Task: estimate the r²SCAN result for PtInGe in C2/m.
Answer: width of the hyperbolic region 0.00 eV and mean imaginary dielectric constant ε₂ due to interband transitions at wavelengths of 800 to 2500 nm 23

Q: What does r2SCAN+rVV10 give for Y4GeSbTe2 in P2/m?
A: The width of the hyperbolic region is 0.00 eV and the mean imaginary dielectric constant ε₂ due to interband transitions at wavelengths of 800 to 2500 nm is 2.1.

Q: What does r2SCAN+rVV10 give for Ca3Y3ScSe8 in #166?
A: The width of the hyperbolic region is 0.07 eV and the mean imaginary dielectric constant ε₂ due to interband transitions at wavelengths of 800 to 2500 nm is 1.3.

Task: estimate the r²SCAN result for WRh9Ga2 in #123.
Answer: width of the hyperbolic region 0.00 eV and mean imaginary dielectric constant ε₂ due to interband transitions at wavelengths of 800 to 2500 nm 57

Q: What does r²SCAN give for Sc3PuS4 in #166?
A: The width of the hyperbolic region is 0.00 eV and the mean imaginary dielectric constant ε₂ due to interband transitions at wavelengths of 800 to 2500 nm is 30.

Task: estimate the r²SCAN result for Sc6MgIr5 in #71.
Answer: width of the hyperbolic region 0.00 eV and mean imaginary dielectric constant ε₂ due to interband transitions at wavelengths of 800 to 2500 nm 52

Q: What does r²SCAN give for Pt5InBi in #123?
A: The width of the hyperbolic region is 0.00 eV and the mean imaginary dielectric constant ε₂ due to interband transitions at wavelengths of 800 to 2500 nm is 59.

Task: estimate the r²SCAN result for Zr6Bi2P in #189.
Answer: width of the hyperbolic region 0.00 eV and mean imaginary dielectric constant ε₂ due to interband transitions at wavelengths of 800 to 2500 nm 34

Q: What does r²SCAN give for BaNi2As4 in #139?
A: The width of the hyperbolic region is 0.00 eV and the mean imaginary dielectric constant ε₂ due to interband transitions at wavelengths of 800 to 2500 nm is 21.

Q: What does r²SCAN give for Ni2SnGe in #187?
A: The width of the hyperbolic region is 0.10 eV and the mean imaginary dielectric constant ε₂ due to interband transitions at wavelengths of 800 to 2500 nm is 23.

Task: estimate the r²SCAN result for CaPtCuGa2 in #119.
Answer: width of the hyperbolic region 0.00 eV and mean imaginary dielectric constant ε₂ due to interband transitions at wavelengths of 800 to 2500 nm 37

Task: estimate the r²SCAN result for BaMg3Ga in #11.
Answer: width of the hyperbolic region 0.00 eV and mean imaginary dielectric constant ε₂ due to interband transitions at wavelengths of 800 to 2500 nm 34

Q: What does r²SCAN give for Ta4Nb4Pd in I4/mmm?
A: The width of the hyperbolic region is 0.00 eV and the mean imaginary dielectric constant ε₂ due to interband transitions at wavelengths of 800 to 2500 nm is 60.

Q: What does r2SCAN+rVV10 give for Pd3Se4 in R-3m?
A: The width of the hyperbolic region is 0.00 eV and the mean imaginary dielectric constant ε₂ due to interband transitions at wavelengths of 800 to 2500 nm is 51.

Q: What does r²SCAN give for Ca3Cu2In3 in #12?
A: The width of the hyperbolic region is 0.00 eV and the mean imaginary dielectric constant ε₂ due to interband transitions at wavelengths of 800 to 2500 nm is 32.

Task: estimate the r²SCAN result for Au8Al2Si in #71.
Answer: width of the hyperbolic region 0.00 eV and mean imaginary dielectric constant ε₂ due to interband transitions at wavelengths of 800 to 2500 nm 43

Q: What does r2SCAN+rVV10 give for In2GaBi in #123?
A: The width of the hyperbolic region is 0.00 eV and the mean imaginary dielectric constant ε₂ due to interband transitions at wavelengths of 800 to 2500 nm is 66.

Task: estimate the r²SCAN result for Y2RhGa6 in #164.
Answer: width of the hyperbolic region 0.00 eV and mean imaginary dielectric constant ε₂ due to interband transitions at wavelengths of 800 to 2500 nm 44

Q: What does r²SCAN give for Sc6P2TeSe3 in C2/m?
A: The width of the hyperbolic region is 0.00 eV and the mean imaginary dielectric constant ε₂ due to interband transitions at wavelengths of 800 to 2500 nm is 23.

Q: What does r²SCAN give for BaTaS3 in #194?
A: The width of the hyperbolic region is 0.48 eV and the mean imaginary dielectric constant ε₂ due to interband transitions at wavelengths of 800 to 2500 nm is 3.9.

Task: estimate the r²SCAN result for Sr5In9 in #166.
Answer: width of the hyperbolic region 0.00 eV and mean imaginary dielectric constant ε₂ due to interband transitions at wavelengths of 800 to 2500 nm 42

Task: estimate the r²SCAN result for Ag3ZnGaAl in #11.
Answer: width of the hyperbolic region 0.00 eV and mean imaginary dielectric constant ε₂ due to interband transitions at wavelengths of 800 to 2500 nm 72

Q: What does r²SCAN give for WPd4 in R-3m?
A: The width of the hyperbolic region is 0.00 eV and the mean imaginary dielectric constant ε₂ due to interband transitions at wavelengths of 800 to 2500 nm is 62.

Q: What does r²SCAN give for MgIn5 in P-6m2?
A: The width of the hyperbolic region is 0.00 eV and the mean imaginary dielectric constant ε₂ due to interband transitions at wavelengths of 800 to 2500 nm is 87.